Ta2Nb2AsP3 (Cm, no. 8) by hybrid DFT (HSE06) -> Nb4AsP3–Ta4AsP3 mixing energy (Cm endmembers as reference) -1.273 meV atom⁻¹